DFT results

With PW91, we obtain for orthorhombic TiSi (Cmmm) an electronic density of states near the Fermi level (within about 0.2 eV) of 0.582 states/eV per atom and an average Fermi velocity of 4.382 10⁵ m/s.

Calculations on hexagonal CuIn2GeO6 (P-6m2) (-3% (11-20) biaxial strain) with PBEsol+D3(BJ) yield an electronic density of states near the Fermi level (within about 0.2 eV) of 0.153 states/eV per atom.

Calculations on antiperovskite CdCNi3 (Pm-3m) with GGA-PBE yield an electronic density of states near the Fermi level (within about 0.2 eV) of 0.841 states/eV per atom, a Voigt–Reuss–Hill shear modulus of 62.90 GPa, an E_Hill of 169.5 GPa, an elastic constant C11 of 306.4 GPa, an elastic constant C12 of 123.8 GPa and an elastic constant C44 of 48.82 GPa.

Calculations on monoclinic TiPtSe2Te2 (Pm) with GGA-PBE (remark: doubtful) yield an electronic density of states near the Fermi level (within about 0.2 eV) of 0.201 states/eV per atom.

With GGA-PBE, we obtain for monoclinic ZrNb2MoN4 (P2/m) (with the lattice vectors of TiNb2MoN4) an electronic density of states near the Fermi level (within about 0.2 eV) of 0.272 states/eV per atom.

Calculations on TaWMo2C4 (P-6m2) (+1.5% uniaxial strain along [1-100]) with AM05 yield an electronic density of states near the Fermi level (within about 0.2 eV) of 0.297 states/eV per atom.

With BLYP, we obtain for hexagonal FeRhGe (P-62m) an electronic density of states near the Fermi level (within about 0.2 eV) of 0.735 states/eV per atom, a DOS spin polarization near EF of -56.33 % and a largest single-site spin moment (m_max) of 2.634 μ_B.

With GGA-PBE, we obtain for CuSiP2 (I-42d) (-1.2% biaxial strain in the (001) plane) an electronic density of states near the Fermi level (within about 0.2 eV) of 0.556 states/eV per atom, a total energy per atom referenced to zero strain of 1.806 meV per atom and an avg. in-plane stress (+ = tension) of -1.256 GPa.

Calculations on rhombohedral Sb (R-3m) (+2.4% (0001) biaxial strain) with GGA-PBE (remark: doubtful) yield an electronic density of states near the Fermi level (within about 0.2 eV) of 0.062 states/eV per atom.

Calculations on monoclinic CoRuNi2Si4 (Pm) with TPSS yield an electronic density of states near the Fermi level (within about 0.2 eV) of 0.378 states/eV per atom, a DOS spin polarization near EF of -33.08 % and a largest single-site spin moment (m_max) of 0.385 μ_B.

Calculations on orthorhombic TiWSi4 (Cmmm) with r²SCAN yield an electronic density of states near the Fermi level (within about 0.2 eV) of 0.342 states/eV per atom.

Calculations on Ru3Ir (Pmm2) (-1.5% biaxial strain in the (010) plane) with LDA (VWN) yield an electronic density of states near the Fermi level (within about 0.2 eV) of 0.805 states/eV per atom and an average Fermi velocity of 5.903 10⁵ m/s.

Calculations on TaMo7 (C2/m) (at 16 GPa) with DFT-LDA yield an electronic density of states near the Fermi level (within about 0.2 eV) of 0.544 states/eV per atom.

With LDA (VWN), we obtain for orthorhombic CoZrH3 (Cmcm) (spin-unpolarized) an electronic density of states near the Fermi level (within about 0.2 eV) of 0.505 states/eV per atom.

With GGA-PBEsol, we obtain for TiS (P4/nmm) (on the lattice of ZrS) an electronic density of states near the Fermi level (within about 0.2 eV) of 1.000 states/eV per atom and an average Fermi velocity of 3.726 10⁵ m/s.

With GGA-PBE, we obtain for rhombohedral ZnAl4 (R-3m) an electronic density of states near the Fermi level (within about 0.2 eV) of 0.378 states/eV per atom.

Calculations on a two-dimensional crystal of TaSnTe4 with GGA-PBE (remark: doubtful) yield an electronic density of states near the Fermi level (within about 0.2 eV) of 0.383 states/eV per atom.

With GGA-PBE, we obtain for rhombohedral LuYPCl (R3m) an electronic density of states near the Fermi level (within about 0.2 eV) of 0.365 states/eV per atom and an average Fermi velocity of 5.193 10⁵ m/s.

Calculations on tetragonal Sb2AlAs3 (I-4m2) (with the lattice vectors of In2AlAs3) with GGA-PBEsol yield an electronic density of states near the Fermi level (within about 0.2 eV) of 0.409 states/eV per atom.

Calculations on orthorhombic Pd2Au (Immm) (shear strain of +6.75% between the [100] and [010] directions) with DFT-LDA yield an electronic density of states near the Fermi level (within about 0.2 eV) of 1.308 states/eV per atom.

With r²SCAN, we obtain for orthorhombic KInHf2Se6 (Amm2) (at 6 gigapascals) (remark: doubtful) an electronic density of states near the Fermi level (within about 0.2 eV) of 0.102 states/eV per atom.

With GGA-PBEsol, we obtain for monoclinic ZrNb7 (P2/m) (-2.25% (100) biaxial strain) an electronic density of states near the Fermi level (within about 0.2 eV) of 1.472 states/eV per atom and an avg. in-plane stress (+ = tension) of -2.881 GPa.

With GGA-PBE, we obtain for orthorhombic BaHfInSi2 (Cmmm) (at 1 gigapascals) an electronic density of states near the Fermi level (within about 0.2 eV) of 0.392 states/eV per atom.

Calculations on a two-dimensional crystal of NbS2 with RPBE yield an electronic density of states near the Fermi level (within about 0.2 eV) of 0.917 states/eV per atom.

With GGA-PBE, we obtain for tetragonal CaCu2Si2 (I4/mmm) (at 8 gigapascals) an electronic density of states near the Fermi level (within about 0.2 eV) of 0.289 states/eV per atom.

Calculations on CoGe2 (P-3m1) (at 4 GPa) with r²SCAN+rVV10 yield an electronic density of states near the Fermi level (within about 0.2 eV) of 0.571 states/eV per atom and an average Fermi velocity of 4.196 10⁵ m/s.

Calculations on orthorhombic RuCoPtNi (Pmm2) with r²SCAN yield an electronic density of states near the Fermi level (within about 0.2 eV) of 1.040 states/eV per atom, an average Fermi velocity of 3.006 10⁵ m/s, a DOS spin polarization near EF of -9.05 % and a largest single-site spin moment (m_max) of 1.771 μ_B.

With GGA-PBEsol, we obtain for trigonal FeNiTe2 (P-3m1) (-1.2% (11-20) biaxial strain) an electronic density of states near the Fermi level (within about 0.2 eV) of 0.931 states/eV per atom, an average Fermi velocity of 3.085 10⁵ m/s, a total energy per atom referenced to zero strain of 3.401 meV per atom and an avg. in-plane stress (+ = tension) of -2.641 GPa.

Calculations on Ag3Cu3Sn2 (Pm) with LAK yield an electronic density of states near the Fermi level (within about 0.2 eV) of 0.246 states/eV per atom.

With DFT-LDA, we obtain for trigonal HfRuN2 (P3m1) (with the lattice vectors of HfNbN2) (remark: doubtful: the cells may differ in a second way, such as a distortion that only some of them made, so their differences needn't come from the stated change) an electronic density of states near the Fermi level (within about 0.2 eV) of 0.226 states/eV per atom.

With DFT-LDA, we obtain for monoclinic Ga3AlPBi3 (Cm) (remark: doubtful) an electronic density of states near the Fermi level (within about 0.2 eV) of 0.092 states/eV per atom.

Calculations on orthorhombic Ti3TaSi2Ge2 (Pmmm) with GGA-PBEsol yield an electronic density of states near the Fermi level (within about 0.2 eV) of 0.611 states/eV per atom.